At the r²SCAN level, monoclinic Pd3InSn2 (#11) shows a Fermi-level DOS including spin-orbit effects of 0.28 per eV per atom.

According to r2SCAN+U, orthorhombic MgFe2O4 (#74) has a m_e* along a of 1.1 m_e, an electron effective mass along [010] of 3.2 m_e and an electron mass parallel to the c-axis of 17 m_e.

According to r2SCAN+rVV10, orthorhombic CsBa2PaS5 (#71) has a shortest Pa–S bond length of 2.60 Å, a shortest Ba–S bond length of 3.09 Å and a shortest Cs–S bond length of 3.86 Å.

According to HSE06, rhombohedral CdSn2Br6 (#166) has a calculated direct gap E_g^dir of 2.80 eV, a calculated band gap in the presence of spin-orbit coupling of 2.73 eV and a calculated direct gap E_g,dir with spin-orbit coupling included of 2.73 eV.

According to r2SCAN+U, PbFeO3 (R-3) has a saturation magnetization of 0.74 T and a spin polarisation P(E_F) of -69 %.

According to r²SCAN, Sc4Pt2AgGa (R-3m) has a spectral width of the indefinite-permittivity range of 0.00 eV and an interband ε_2 averaged over 800–2500 nm of 31.

According to r²SCAN, triclinic YbRh(CO3)2 (#2) has a local magnetic moment on Yb of -0.50 μB and a local magnetic moment on Rh of 1.13 μB.

At the r²SCAN level, AgAuAl (P-6m2) shows a reflectivity (450 nm) of 69 %, a reflectivity (550 nm) of 71 %, a reflectivity (633 nm) of 67 % and a reflectivity (650 nm) of 66 %.

According to r²SCAN, NbCrRuZn (F-43m) has a 3d orbital population per Zn atom (occupied states) of 9.9 and a barycentre of the filled part of the Zn 3d band referenced to the Fermi energy of -7.37 eV.

At the r2SCAN+rVV10 level, Cu(NH3)Cl (I213) shows a VB1–VB2 splitting of 0.93 eV.

At the r²SCAN level, hexagonal CaSc3 (#187) shows an ε_2^inter(3 eV) of 6.2 and an ε_2^inter(5 eV) of 2.9.

According to r2SCAN+U, ZnMnSiO4 (Cmcm) has a Pugh's ductility index (B/G) of 2.63, a speed of longitudinal sound waves of 7.07 km s⁻¹, a transverse elastic wave velocity v_t of 3.55 km s⁻¹, an average sound velocity of 3.98 km s⁻¹, a Debye temperature θ_D of 534 K and a glass limit of κ_lat of 1.6 W/(m·K).

At the r2SCAN shifted to the HSE06 gap level, CaBiRuO6 (P-31c) shows a refractive index perpendicular to the c axis at 589 nm of 3.23 and a n_c(589 nm) of 2.38.

According to r²SCAN, monoclinic Mg3IrSi3 (#12) has a reflectivity (450 nm) of 50 %, a reflectivity (550 nm) of 48 %, a reflectivity (633 nm) of 49 % and a reflectivity (650 nm) of 49 %.

According to r2SCAN+rVV10, Cs3Sr2USe6 (C2/m) has a magnitude of the U spin magnetic moment with spin-orbit coupling of 1.22 μB.

According to r²SCAN, beta-MoB (#63) has a C_abs/V of a small sphere in water (400–700 nm) of 16 μm²/μm³ and a C_abs/V of a small sphere in water (700–1350 nm) of 3.5 μm²/μm³.

According to r²SCAN, CaLaNi2Ga4 (Amm2) has an unscreened Drude plasma energy of 3.84 eV, a minimum principal-axis bare plasma energy ħω_p,min of 3.29 eV, a lowest-energy plasmon of 13.43 eV, a −Re(ε)/Im(ε) at a wavelength of 633 nm of 0.13, a solar absorptance of an opaque sample of 42 % and a light transmittance τ_v of a 10 nm layer of 30 %.

According to r2SCAN+rVV10, rhombohedral Cs3Sc3ZrS8 (#166) has a volume of 26.7 Å3/atom.

At the HSE06 level, cubic Cs2KGdI6 (#225) shows a calculated energy gap of 4.11 eV.

At the r²SCAN level, monoclinic Na2Ti3O7 (#11) shows an elastic stiffness constant C11 of 128 GPa, an elastic stiffness constant C12 of 77.0 GPa, an elastic stiffness constant C13 of 67.1 GPa, an elastic stiffness constant C22 of 240 GPa, an elastic stiffness constant C23 of 76.0 GPa and an elastic stiffness constant C33 of 170 GPa.

According to r2SCAN shifted to the HSE06 gap, orthorhombic CoPSe (#29) has a n_∞ of 4.01, an ε_∞ of 16.1, a refractive index at 589 nm of 5.11, a long-wavelength birefringence of 0.065, a Δn at 589 nm of 0.265 and an optical absorption edge at 1 μm⁻¹ (direct transitions only) of 2.16 eV.

According to r2SCAN+U, triclinic Cs2Np3O8(SeO3)2 (#2) has a 4p orbital population per Se atom (occupied states) of 2.1, a DOS-weighted average of E − E_VBM over occupied Se 4p states of -4.86 eV, a 2p orbital population per O atom (occupied states) of 4.6 and a DOS-weighted average of E − E_VBM over occupied O 2p states of -2.51 eV.

At the r²SCAN level, Fe8Si2B3 (Pmmn) (remark: metallic, and in good metals electrons carry most of the heat) shows a Pugh's ductility index (B/G) of 1.79, a speed of longitudinal sound waves of 7.23 km s⁻¹, a transverse elastic wave velocity v_t of 4.09 km s⁻¹, an average sound velocity of 4.55 km s⁻¹, a Debye temperature θ_D of 631 K and a glass limit of κ_lat of 1.9 W/(m·K).

According to r²SCAN, TaNbMo6 (Amm2) has a spectral width of the indefinite-permittivity range of 0.00 eV and an interband ε_2 averaged over 800–2500 nm of 40.

According to HSE06, triclinic C24H14O4 (#2) has a calculated direct gap E_g^dir of 3.54 eV and a calculated band gap in the presence of spin-orbit coupling of 3.47 eV.

According to r²SCAN, tetragonal V4Ru5Pd (#123) has a dip position in the reflection spectrum of 560 nm and a reflectance at the local minimum of the reflection spectrum of 63 %.

According to r2SCAN shifted to the HSE06 gap, monoclinic Ag3RuF7 (#8) has a n_∞ of 1.91, an ε_∞ of 3.65, a refractive index at 589 nm of 2.01, a long-wavelength birefringence of 0.083, a Δn at 589 nm of 0.132 and an optical absorption edge at 1 μm⁻¹ (direct transitions only) of 2.61 eV.

At the r²SCAN level, tetragonal TiNi15Si4 (#123) shows an orbital-resolved DOS at E_F for Ti 3d (eV⁻¹ per Ti atom) of 0.13, an orbital-resolved DOS at E_F for Ni 3d (eV⁻¹ per Ni atom) of 0.58 and an orbital-resolved DOS at E_F for Si 3p (eV⁻¹ per Si atom) of 0.10.

According to r2SCAN+rVV10, monoclinic C15H15NO3 (#4) has a 2p orbital population per C atom (occupied states) of 2.7, a DOS-weighted average of E − E_VBM over occupied C 2p states of -4.82 eV, a 1s orbital population per H atom (occupied states) of 0.7, a DOS-weighted average of E − E_VBM over occupied H 1s states of -5.52 eV, a 2p orbital population per O atom (occupied states) of 4.5 and a DOS-weighted average of E − E_VBM over occupied O 2p states of -3.82 eV.

According to r2SCAN+U, monoclinic Co2(PO4)Cl (#15) has a 3d orbital population per Co atom (occupied states) of 7.2, a DOS-weighted average of E − E_VBM over occupied Co 3d states of -2.56 eV, a 3p orbital population per P atom (occupied states) of 1.0, a DOS-weighted average of E − E_VBM over occupied P 3p states of -5.65 eV, a 2p orbital population per O atom (occupied states) of 5.1 and a DOS-weighted average of E − E_VBM over occupied O 2p states of -3.49 eV.

At the r²SCAN level, rhombohedral La4Zn2In (#166) shows a shortest La–Zn bond length of 3.13 Å and a shortest La–In bond length of 3.35 Å.

According to r²SCAN, cubic Mg5Pt10Si16 (#216) has an orbital-resolved DOS at E_F for Pt 5d (eV⁻¹ per Pt atom) of 0.11 and an orbital-resolved DOS at E_F for Si 3p (eV⁻¹ per Si atom) of 0.12.